First-principles data

Within WC, the (0001) surface of Pt7Ag2 (space group P-31m) (13.8 Å film) is found to have a calculated band gap of 0.00 eV.
Within HISS+SOC, a nanosheet of tin tungsten molybdenum sulfide SnWMoS₆ (space group Cm, No. 8) (2-layer) is found to have a calculated band gap of 1.19 eV.
The (10-10) surface of La2RhAs2 (space group P63/mmc) (11.0 Å film) was studied in HSE, where its calculated band gap equals 0.00 eV.
A (100) film of Sr2Ni3 (about 8 Å thick, with Eu for the outermost Sr) was studied in GGA-PBEsol, where its calculated band gap equals 0.00 eV.
Within r2SCAN+rVV10+SOC, the (101̄0) face of Ba-Mg-Sn compound Ba₂MgSn₆ (space group P3̄m1, No. 164) (18.0 Å slab) is found to have a calculated band gap of 0.00 eV.
A (100)-oriented film of strontium titanium nitride SrTiN₂ (≈10 Å thick, Ti → Zr substitution at the outermost Ti sites) was studied in HSE, where its calculated band gap equals 2.11 eV.
Within HSE12s, ScPb (space group Pnma) is found to have a calculated band gap of 0.00 eV.
Within GGA-PBEsol, a (112̄0)-oriented film of Hf-Ti-Ni compound HfTiNi₂ (thickness t ≈ 8 Å (ordered-cell indices), Co substitution at the outermost Ni sites) is found to have a calculated band gap of 0.00 eV.
The (100) face of copper germanide Cu₅Ge (space group C2/m, No. 12) (15.3 Å slab) was studied in HSE12s, where its calculated band gap equals 0.00 eV.
The (010) surface of Pb4SSeTe2 (space group Cm) (6.6 Å film) was studied in sX-LDA, where its calculated band gap equals 0.63 eV.
Zr₄Sn₄Fe₂CoNi (space group P4, No. 75) was studied in GGA-PBEsol, where its calculated band gap equals 0.00 eV.
Within GGA-PBEsol, the (11-20) surface of BaLaAu2Sn2 (space group P-3m1) (7.2 Å film) is found to have a calculated band gap of 0.00 eV.
Within MS1, the indium vanadium oxide In₃VO₄ (space group Imm2, No. 44) is found to have a calculated band gap of 1.21 eV.
Within HISS, Ba₃ZnN₂O (space group P4/mmm, No. 123) is found to have a calculated band gap of 1.62 eV.
Within GGA-PBEsol, the Pt-Pd compound Pt₅Pd₄ (space group Immm, No. 71) is found to have a calculated band gap of 0.00 eV.
Cu₂HgGeS₃Se (space group Cm, No. 8) was studied in DFT-LDA (remark: doubtful: the gap is so narrow that the bands may be crossed or inverted), where its calculated band gap equals 0.04 eV.
The (010) face of sodium platinum telluride Na₂PtTe₂ (space group Cmc2₁, No. 36) (11.4 Å slab) was studied in HSE, where its calculated band gap equals 1.19 eV.
the gallium niobium oxide GaNbO₄ (space group I4₁md, No. 109) was studied in HSE, where its calculated band gap equals 3.52 eV.
Zr6Ga2Al (space group P-62m) was studied in HSE, where its calculated band gap equals 0.00 eV.
Within GGA-PBEsol, the (110) face of Sc-Ru-Ni compound Sc₂RuNi (space group P4/mmm, No. 123) (9.0 Å slab) is found to have a calculated band gap of 0.00 eV.
The (112̄0) face of Ru-Co-Pt-Al compound RuCo₂PtAl₄ (space group R3̄m, No. 166) (6.2 Å slab) was studied in HSE, where its calculated band gap equals 0.00 eV.
Within HISS, the lithium terbium selenide LiTbSe₂ (space group R3̄m, No. 166) is found to have a calculated band gap of 2.28 eV.
Within HSE, the (101̄0) face of molybdenum carbide Mo₂C (space group P3̄1m, No. 162) (13.5 Å slab) is found to have a calculated band gap of 0.00 eV. Measurements on bulk Mo2C (phase not stated) find a band gap of 0 eV (a metal, no gap).
Within r2SCAN+SOC, the gadolinium cobalt aluminum germanide Gd₂CoAl₄Ge₂ (space group I4/mmm, No. 139) is found to have a calculated band gap of 0.00 eV.